DFT results

Formula; System; Method; Remark; Result
the reaction CH2CC* → CHCC* + H* on Al/Ir-terminated IrAl(110); -; RPBE//rev-vdW-DF2; not checked against measurements; reaction energy (each species adsorbed separately) 0.70 eV
GaN(0001) with three OH and one H₂O per four top-layer Ga atoms, one on each; etch step *Ga + *OH + HCl(g) → *Ga-Cl + H2O(g) (HCl turning OH into H2O), 1.05 nm^2 surface supercell; ωB97M-V//r2SCAN+rVV10; "not checked against measurements; other bonds change too; the polar slab has an unscreened field; the surface is metastable, as it has a lower form"; "reaction energy (from the separated reactants to the separated products) -0.23 eV; reaction energy (from the separated reactants to the adsorbed products, before desorption) -0.57 eV"
bare Ru(0001); "reaction RuCpEt(CO)2 → C9H9O2Ru* + H* (by C-H scission; RuCpEt(CO)2 = dicarbonyl(cyclopentadienyl)(ethyl)ruthenium) at a full inhibitor layer of aniline (bound by aniline → C6H6N* + ½ H2; 1.9 per nm²), 1.57 nm² cell"; rev-vdW-DF2//r2SCAN+rVV10; not checked against measurements; reaction energy (from the separated reactants to the adsorbed products) -1.55 eV
the reaction O2* → 2 O* on Ir(111); -; r2SCAN+rVV10//rev-vdW-DF2; not checked against measurements; reaction energy (each species adsorbed separately) -2.57 eV
CH₃CH₂CH₂* dissociation to CH₃CH₂CH* and H* on the Mo/N termination of β-Mo₂N(001); -; r2SCAN+rVV10//rev-vdW-DF2; not checked against measurements; reaction energy (each species adsorbed separately) -0.09 eV
pristine Mo(110); "reaction MoCl5 → MoCl4* + Cl* at a full inhibitor layer of acetone (bound by acetone → C3H5O* + ½ H2; 4.6 per nm²), simulation cell cross-section 1.54 nm²"; rev-vdW-DF2//r2SCAN+rVV10; "not checked against measurements; the inhibitors move aside, over an unknown barrier"; reaction energy (from the separated reactants to the adsorbed products) -1.35 eV
elementary step CH₃CH₂CH₂C* + * → CH₃CH₂CHC* + H* on W(110); -; r2SCAN+rVV10//rev-vdW-DF2; not checked against measurements; reaction energy (each species adsorbed separately) -0.28 eV
C₂H₅* → CH₃CH* + H* on the Si-terminated tetragonal WSi₂(112) surface; -; rev-vdW-DF2; "not checked against measurements; the surface itself rearranges"; reaction energy (each species adsorbed separately) 0.38 eV
otherwise H-terminated Ge(001)-(2×1); "reaction GeH3* + H* → GeH2* + H2(g) (elimination from an adsorbed fragment; the group's H leaves with the other site's H) at the two atoms of one dimer (Ge-GeH3 and Ge-H), periodic surface cell, 2.56 nm²"; r2SCAN+rVV10; not checked against measurements; reaction energy (to the separated products, at the best site found) 1.09 eV
Si₂N₂O with an amorphous structure; reaction Si-O + HF → Si-F + H-O of one molecule with one Si-O bond, one representative site, d(Si–O) = 1.64 Å, ∠Si–O–Si = 114°, attacked Si bound to 1 O + 3 N, leaving O to 2 Si; rev-vdW-DF2 on r2SCAN+rVV10 geometries; "the same calculation in r2SCAN+rVV10 missed its lab check on reaction energies; a learned potential made the glass; the attacked bond doesn't fully break"; reaction energy (from the free gas and the empty glass, negative if favourable) 1.25 eV
a-SiO₂ (4.1 OH/nm²); "reaction O-[C8H11O2Si]* + Hf(NMe2)4 → O-Hf(NMe2)3* + [C8H11O2Si]NMe2 (Hf(NMe2)4 = tetrakis(dimethylamido)hafnium) at a full inhibitor layer of trimethoxy(phenyl)silane (bound by SiPh(OMe)3 + H* → SiC8H11O2* + CH4O; 2.1 per nm²), less one molecule per cell,, simulation cell cross-section 1.45 nm²"; rev-vdW-DF2//r2SCAN+rVV10; "not checked against measurements; one patch of a glass that a learned potential made; the reference layer relaxed to a lower form; the slab has a lower form"; "reaction energy (from the separated reactants to the adsorbed products) -0.23 eV; reaction energy (from the separated reactants to the separated products) -0.16 eV"
AlN(0001), with NH2 on three in four of the top Al atoms and NH3 on the rest, carrying the product of Mo(CO)6 → Mo(CO)5* + CO; reaction Mo(CO)5* + H2 → Mo(CO)4(H2)* + CO, 1.00 nm² cell; ωB97M-V//r2SCAN+rVV10; "not checked against measurements; the polar slab has an unscreened field"; "reaction energy (from the separated reactants to the adsorbed products) 0.70 eV; reaction energy (from the separated reactants to the separated products) 0.85 eV; desorption energy of the gaseous product 0.15 eV"
hydrogenated amorphous silicon carbonitride (SiCN:H) with 39% H (modelled as Si36N22C28H54); reaction Si-CH3 + H2S → Si-SH + CH4 of one molecule with one Si-CH3 bond, mean over 3 typical bonds; r2SCAN+rVV10; "this method missed its lab check on reaction energies; the glass is a bond-switching model"; reaction energy (from the free gas and the empty glass, with the by-product removed to the gas, negative if favourable) -0.84 eV
surface decomposition of Rh(CH₂CHCH₂)* to Rh* + CH₂CHCH₂* over Rh(211); -; optB88-vdW//rev-vdW-DF2; this method puts whole depositions too far uphill; reaction energy (each species adsorbed separately) -0.18 eV
the reaction cyclo[CH2CHCHCHCHCHCHCH]* → cyclo[CCHCH2CHCHCHCHCH]* + H* on Al-terminated θ-CuAl2(001); -; optB88-vdW//rev-vdW-DF2; not checked against measurements; reaction energy (each species adsorbed separately) 0.35 eV
amorphous WO₃ with an OH density of 4.1 nm⁻², as a model of native W oxide; "reaction AcOH → OAc* + H* (by O-H scission; AcOH = acetic acid), simulation cell cross-section 1.46 nm²"; r2SCAN+rVV10; "not checked against measurements; one patch of a glass that a learned potential made"; reaction energy (from the separated reactants to the adsorbed products) -0.91 eV